According to HSE, interstitial-type O defect near the boundary of non-crystalline HfO<sub>2</sub> on non-crystalline In<sub>2</sub>O<sub>3</sub> (3.4 Å from interface 2 in a-HfO<sub>2</sub>, coordinated by 3 Hf and 1 O in the 0 charge state and by 3 Hf in the -2 charge state) (remark: one site in one model) has a net magnetic moment (spin only) in charge state -1 of 1 Bohr magnetons, a shortest bond distance from the O atom, to a neighbouring Hf, charge state -1 of 2.098 angstrom, an atomic charge of O in the intrinsic atomic orbital basis, charge state -1 of -0.59 e and a Hirshfeld spin on the main spin-bearing atom, O, q = -1 of 0.55 Bohr magnetons. At the harmonic transition-state theory on RPBE//rev-vdW-DF2 level, the dissociation of adsorbed CH<sub>3</sub>OH into adsorbed CH<sub>2</sub>OH and H on C<sub>2</sub>H<sub>5</sub>-precovered Ru(10-15) (5.9 C<sub>2</sub>H<sub>5</sub> per nm²) (periodic surface cell of 1.35 square nanometres) (remark: the layer has a lower arrangement that the search missed; the barrier may be too high, as the path starts above the reactants' lowest state; the layer rearranges into a higher form than its reference, and a lower one may exist; the search may have missed a lower arrangement of the layer; the reactant is unbound in this method, so this means little) shows a log10 of the rate constant of the forward reaction in s⁻¹ at 200 °C of -1.7, a log10 of the rate constant of the forward reaction in s⁻¹ at 300 °C of 0.7 and a log10 of the rate constant of the forward reaction in s⁻¹ at 400 °C of 2.4. According to HSE06 on r²SCAN geometries, a Zn atom (bonded to 4 O; 3.75 Å from the defect) at interstitial H (charge +1; as a hydroxyl; nearest metals Zn at 2.3 Å, Zn at 2.3 Å, Zn at 2.4 Å, Zn at 2.6 Å and Zn at 2.9 Å) in a-Ga-Zn-O (cation ratio Ga:Zn = 1:5) (remark: such values missed their lab check; a learned potential made the glass) has a QCC C_Q for Zn-67 of -27.0 MHz. According to HSE06-D3(BJ)//r²SCAN+rVV10, the etch step (*N)Si(OH)3 + H2O(g) + H2O(g) → *NH + H2O(g) + Si(OH)4(g) (H2O breaking the last Si-N back bond, with a second H2O as the proton's relay; once the site has reacted with 2 H2O) on β-Si<sub>3</sub>N<sub>4</sub>(0001) with 6.0 × 10¹⁴ NH<sub>2</sub>/cm² and 6.0 × 10¹⁴ NH/cm² (lateral cell size: 1.50 nm²) (remark: r2SCAN+rVV10 missed its lab check on barriers) has an intrinsic activation barrier (referenced to the adsorbed reactants) of 1.97 eV, a saddle-point energy relative to the separated-reactant asymptote of 0.76 eV and a ΔE‡_rev (adsorbed products → TS) of 2.26 eV. At the r²SCAN level, an In atom (with a share of the trapped electrons; neighbours O at 2.10, 2.13, 2.25 and 2.35 Å; nearest metal Ga at 2.65 Å; 1.73 Å from the defect) at an O vacancy with one H 2.6 Å away (charge -1; as H on metal; the missing O was bonded to 1 In, 1 Ga and 2 Zn; the metals nearest to the vacant site are Ga at 1.6 Å, In at 1.7 Å, Zn at 2.2 Å, Zn at 2.3 Å and Zn at 3.6 Å) in a-InGaZnO (In:Ga:Zn = 2:1:1) (remark: not checked against measurements; a learned potential made the glass; metals trap two of the electrons, and in HSE06 such forms are almost never as stable as charge +1; without the cell's charged background, about 0.2 eV higher per unit of positive charge; with the core hole its sign may differ) shows an initial-state In 1s core-level binding energy shift relative to the In average in the defect-free film of 0.14 eV and an In 1s binding energy shift in the initial-state approximation, relative to the same atom without the defect of 0.12 eV. According to HSE06 ΔSCF on r²SCAN+rVV10 geometries, an O atom (bonded to C; one of 5 alike) of intact adsorbed Mo(CO)6 on bare GaN(10-10) (coverage 1.01 per nm²) (remark: not checked against measurements) has a ΔE<sub>B</sub>(O 1s) vs. O bonded to C in gas-phase molybdenum hexacarbonyl of -1.26 eV. At the r²SCAN level, a Ga atom (bonded to 4 O; 3.57 Å from the defect) at an O vacancy holding one H (charge +1; as H on metal; the missing O was bonded to 1 In, 1 Ga and 2 Zn; nearest metals In at 2.0 Å, Zn at 2.1 Å, Zn at 2.3 Å, Ga at 2.5 Å and In at 3.6 Å) in a-InGaZnO (In:Ga:Zn = 3:2:1) (remark: not checked against measurements; a learned potential made the glass; includes a lasting rearrangement of the glass; without the cell's charged background, about 0.2 eV higher per unit of positive charge; with the core hole its sign may differ) shows an initial-state Ga 1s core-level binding energy shift relative to the Ga average in the defect-free film of -0.20 eV and a Ga 1s binding energy shift in the initial-state approximation, relative to the same atom without the defect of 0.00 eV. According to binary-encounter-Bethe (BEB) theory on Hartree-Fock orbitals with an ωB97M-V threshold, gaseous GeMe3(Me-amd) (name: (N,N'-dimethylacetamidinato)trimethylgermane) (remark: this method missed its lab check) has a maximum total electron ionization cross section σ<sub>max</sub> of 26.4 Å². According to r²SCAN+rVV10, Ca-doped, O-deficient tetragonal Hf<sub>0.5</sub>Zr<sub>0.5</sub>O<sub>2</sub> (P42/nmc) with Ca on 6.25% of cation sites and compensating vacancies on 3.12% of O sites (in-plane lattice fixed to the polar phase's (001) plane at -2% biaxial strain, most stable orientation of this phase, one Hf<sub>15</sub>Zr<sub>15</sub>Ca<sub>2</sub>O<sub>62</sub> special quasirandom structure) (remark: this method missed its lab check; the tetragonal cell is distorted, and is tetragonal only on average) has a total energy difference with respect to the Pca2_1 ferroelectric film of -22.3 meV per formula unit. At the harmonic transition-state theory on RPBE//rev-vdW-DF2 level, cleavage of chlorine from surface-bound Al(CH<sub>2</sub>CHCH<sub>2</sub>)Cl, with Al(CH<sub>2</sub>CHCH<sub>2</sub>) and Cl both staying adsorbed, on Ni<sub>2</sub>Al<sub>3</sub>(10-11) terminated by aluminum shows a log10 of the rate constant of the forward reaction in s⁻¹ at 200 °C of 10.4, a log10 of the rate constant of the forward reaction in s⁻¹ at 300 °C of 10.8, a log10 of the rate constant of the forward reaction in s⁻¹ at 400 °C of 11.0 and a log10 of the reverse rate constant in s⁻¹ at 300 °C, per site at unit coverages of 9.7. According to LAK on r²SCAN geometries, a Zn atom (bonded to 4 O; 3.80 Å from the defect) at an O vacancy with one H 3.8 Å away (charge -1; as H on metal; the missing O was bonded to 1 In, 1 Ga and 2 Zn; the metals nearest to the vacant site are Zn at 1.6 Å, In at 1.6 Å, Zn at 2.1 Å, Zn at 2.4 Å and Ga at 2.9 Å) in a-InGaZnO (In:Ga:Zn = 1:1:4) (remark: such values missed their lab check; a learned potential made the glass; it may ionize in a larger cell; metals trap two of the electrons, and in HSE06 such forms are almost never as stable as charge +1) has a QCC C_Q for Zn-67 of 19.5 MHz. According to rev-vdW-DF2//r²SCAN+rVV10, BMe3 adsorbed on bare monoclinic ZrO2(-111) (0.75 intact molecules per nm²) (remark: not checked against measurements) has a ΔE<sub>ads</sub> (negative means binding) of -1.13 eV. At the DD-r²SCAN level, the vacancy–B complex (V<sub>C</sub>–B<sub>C</sub>) in 4H-SiC (kk configuration on C sites, total magnetic moment 0 μ_B for q = +1 and 1 μ_B for q = 0) (remark: such values missed their lab check) shows a relaxation energy in charge state +1, from the equilibrium geometry of charge state 0 of 0.65 eV, a Huang–Rhys factor S for relaxation in charge state +1 from the geometry of charge state 0 of 15, an effective vibrational energy ħΩ of the charge +1 state along the +1/0 configuration coordinate of 40 meV, a relaxation energy in charge state 0, from the equilibrium geometry of charge state +1 of 0.59 eV, a Huang–Rhys factor S for relaxation in charge state 0 from the geometry of charge state +1 of 14 and an effective vibrational energy ħΩ of the charge 0 state along the +1/0 configuration coordinate of 38 meV. At the PBEsol ΔSCF on r²SCAN+rVV10 geometries level, a surface O atom (bonded to H and 2 Al; donating an H bond to O; level with the adsorbate-free surface's top heavy atom) beside reacted acetic acid (split into C2H3O2 (on Al) and H (on O)) on bare a-Al<sub>2</sub>O<sub>3</sub> (adsorbate coverage of 0.90 per nm²) (remark: one small patch, and a learned potential made the glass; other products may be lower) shows an O 1s core ionization energy (relative to the vacuum level of the surface with no adsorbate, calibrated using one experimental peak) of 537.81 eV and a XPS chemical shift of O 1s from the substrate component of 0.92 eV. According to harmonic transition-state theory on optB88-vdW//rev-vdW-DF2, the reaction Ir(C2H4)2(Cp)* → Ir(C2H4)(Cp)* + C2H4* on Ir(100) (remark: the same calculation in rev-vdW-DF2 missed its lab check on barriers; an adsorbate's ring lies on the surface, and has nearly left its metal) has a log10 of the reverse rate constant in s⁻¹ at 300 °C, per site at unit coverages of -26.9. According to GGA-PBEsol, randomly distributed substitutional Pd on Ni sites in AlNi (#221) (c = 6.1/100 per lattice site, or 12% relative to Ni sites only) has a density of states at the Fermi level of 0.38 states/(eV atom). At the PBEsol on rescaled r²SCAN geometries level, an unsupported (111) film with a thickness of 1.39 nm, made of AlTi (#123) (orientation relative to the four-atom cell axes, thickness of 6 atomic planes) (remark: a lower magnetic state may have been missed) shows a density of states at the Fermi level of 0.912 states/(eV atom). According to transition-state theory with Eckart tunneling on PW6B95-D3(BJ)//ωB97X-D3(BJ), the gas-phase ligand exchange SiH2I2 + Al(CH3)2Cl → SiHClI2 + AlH(CH3)2 (remark: not checked against measurements) has a base-10 logarithm of the limiting high-pressure rate constant k<sub>∞</sub> in cm³ molecule⁻¹ s⁻¹ at 100 °C of -24.9, a base-10 logarithm of the limiting high-pressure rate constant k<sub>∞</sub> in cm³ molecule⁻¹ s⁻¹ at 200 °C of -22.9, a base-10 logarithm of the limiting high-pressure rate constant k<sub>∞</sub> in cm³ molecule⁻¹ s⁻¹ at 300 °C of -21.5 and a base-10 logarithm of the limiting high-pressure rate constant k<sub>∞</sub> in cm³ molecule⁻¹ s⁻¹ at 400 °C of -20.5. At the r²SCAN level, an O vacancy near the interface of amorphous La2O3 on amorphous HfO2 (4.3 Å into the amorphous HfO2 from interface 1, at a site bonded to 3 Hf, Fermi level at the VBM of amorphous La2O3, against O2 molecules) (remark: one site in one model; a nearby site is lower; a lower state of another sort isn't counted; includes a wider rearrangement of the stack; a lower structure may be missing; not checked against measurements) shows a ΔH<sub>f</sub> (q = +2) of 2.64 eV. At the transition-state theory on PBEsol with r²SCAN+rVV10's prefactor level, isolated Ag(ads) on biaxially strained W(110) (ε = −3%, compressive) (remark: not checked against measurements) shows a Γ<sub>hop</sub> per path in the easiest direction at 25 °C of 2.1e+08 s⁻¹, a Γ<sub>hop</sub> per path in the easiest direction at 100 °C of 1e+09 s⁻¹, a Γ<sub>hop</sub> per path in the easiest direction at 250 °C of 6.6e+09 s⁻¹ and a Γ<sub>hop</sub> per path in the easiest direction at 400 °C of 1.8e+10 s⁻¹. According to r²SCAN, CoSi (#198) (B20 structure, tension along [110], transverse stresses relaxed) has a volume change at 1% tensile strain of 0.5 %, a volume change at 2.5% tensile strain of 1.2 %, a volume change at 5% tensile strain of 2.4 %, a volume change at 7.5% tensile strain of 3.6 %, a volume change at 10% tensile strain of 4.8 % and a volume change at 12.5% tensile strain of 5.8 %. At the HSE level, the vacancy–Be complex (V<sub>As</sub>–Be<sub>Ga</sub>) in cubic GaAs (net spin moment: 0 μB for charge +2, 1 μB for charge +1) (remark: one charge is never the lowest (negative U)) shows a mass-weighted atomic displacement between the relaxed +2 and +1 charge states of 5.19 amu^½ Å and a maximum displacement of any atom between the q = +2 and q = +1 geometries of 0.34 angstrom. According to RPBE, Co substituting for Si at the coincidence interface of tetragonal MoSi2(110) with β-Si3N4(0001) (one solute atom per 0.53 nm², matched at 3:1 surface cells, rotated by 29.9°, Si3N4 strained by 3.1% and 2.8%) (remark: the same calculation in r2SCAN missed its lab check; an idealized interface, with no sites tried inside the Si3N4; the fracture surfaces are metastable; includes a transfer of charge that parted faces wouldn't have) has an effect of solute on work of separation, per solute atom, Rice-Wang (positive = cohesion-enhancing, negative = embrittling), Si<sub>3</sub>N<sub>4</sub>-side fracture surface carrying the solute of 1.17 eV. According to transition-state theory on ωB97M-V//r²SCAN+rVV10 with a CCSD(T) cluster correction, the reaction S-H* + ZnEt2 → S-ZnEt* + C2H6 (first ligand exchange) on Ge(100)-(2×1) with one SH and one H per dimer, all SH on the same side of the dimer row (1.28 nm² simulation cell) (remark: r2SCAN+rVV10 missed its lab check on barriers) has a lg(k/s⁻¹), adsorbed state → TS, at 100 °C of 3.2, a lg(k/s⁻¹), adsorbed state → TS, at 200 °C of 5.1, a lg(k/s⁻¹), adsorbed state → TS, at 300 °C of 6.4 and a lg(k/s⁻¹), adsorbed state → TS, at 400 °C of 7.3. At the r²SCAN level, Zn interstitial migration in Ni<sub>3</sub>Si (#221) shows a Bader atomic charge of zinc in the transition-state configuration of -0.09 e, a magnetic moment of Zn at the transition state of 0 Bohr magnetons, a relaxation volume ΔV<sub>rel</sub> at the transition state of 22.3 Å^3, a minimum Zn-Ni distance at the transition state of 2.12 angstrom and a minimum Zn-Si distance at the transition state of 2.25 angstrom. At the PBEsol on rescaled r²SCAN geometries level, H interstitial migration in Ti<sub>5</sub>Si<sub>3</sub> (#193) (remark: not checked against measurements) shows a [001] migration barrier ΔE<sub>mig</sub> without zero-point vibrational energy (ZPVE) of 0.39 eV and an activation energy for migration parallel to [001] including r2SCAN zero-point energy of 0.44 eV. According to rev-vdW-DF2, an ordered monolayer of the sulfonic acid C12H26O3S (R-SO3H → RSO3* + H*, R = dodecyl, H* on a surface anion) on bare tetragonal SrTiO3(001), TiO2-ended (4.95 × 10¹⁴ molecules/cm², 3 per cell) (remark: this kind of calculation missed its lab check) has a ML thickness (top atom of uncoated substrate to top atom of film, leaving out H) of 16.3 angstrom. At the RPBE level, Ta_Si at the CoSi<sub>2</sub>(111) (Si-terminated)/TaN(0001) (WC-type, N-terminated) coincidence interface (Γ = 1/0.86 atoms/nm², 7:12 interface supercell, twisted by 10.9°, TaN lattice strained -2.2% and -2.2%) (remark: the same calculation in r2SCAN missed its lab check; an idealized interface, with no sites tried inside the TaN; a lower structure may exist; the clean interface may be only metastable; the conductor would break within itself first; the fracture surfaces are metastable) shows an effect of solute on work of separation, per solute atom, Rice-Wang (positive = cohesion-enhancing, negative = embrittling), CoSi<sub>2</sub>-side fracture surface carrying the solute of 1.20 eV. At the r²SCAN+rVV10 on rev-vdW-DF2 geometries level, an ordered monolayer of the carboxylic acid C12H24O2 (R-COOH → RCOO* + ½ H2, R = undecyl) on clean Au(111) single-crystal surface (remark: this kind of calculation missed its lab check; without the herringbone reconstruction) shows an optimal packing density among 3.92, 4.58 and 5.49 (lowest energy per molecule) of 5.49 molecules/nm². According to HSE, a Ba dopant on a Hf site (Ba<sub>Hf</sub>) in monoclinic HfO<sub>2</sub> (#14) (chemical potentials referenced to the elemental phases) (remark: a hybrid suits this metal reservoir poorly; not checked against measurements) has an E<sub>f</sub>(q = +2, E<sub>F</sub> = E<sub>VBM</sub>) of 7.64 eV. According to GGA-PBEsol, a supported Nb5 cluster on low-cristobalite SiO<sub>2</sub>(101) covered with OSiMe3 at 2.4 groups/nm² and OH at 2.4 groups/nm² (most stable configuration found, no reaction with the surface) (remark: the same calculation in r2SCAN+rVV10 missed its lab check; may include a change of the surface itself; an atom lies within the surface; rests on an intact structure that is metastable against reacting with the surface) has an E<sub>f</sub>/atom, referenced to the bulk metal of 2.91 eV. According to r²SCAN+rVV10, Pca21-phase HfO<sub>2</sub> with strontium on 3.12% of its cation sites, 1.56% of its O sites vacant to compensate and a further 1.56% vacant without compensation (zero pressure, single Hf<sub>31</sub>SrO<sub>62</sub> SQS realization, lowest switching path found with all atoms free to move independently, 32 f.u.) (remark: not checked against measurements; may be too high; a path that begins at a vacancy wasn't tried) has a ΔE<sub>sw</sub> (switching barrier) of 54.8 meV per formula unit.